Calculated properties

With r²SCAN, we obtain for a Si dangling bond (backed by two Si and one Ge, a centre of the Pb family) with N in place of the Si near the interface of SiO2 on Si0.75Ge0.25(001) coherently strained to Si (in the Si0.75Ge0.25, 0.9 Å away from interface 1) (remark: one site in one model; shallow levels aren't counted) a stable charge from the valence band maximum to the conduction band minimum of Si0.75Ge0.25 of 0.00 e.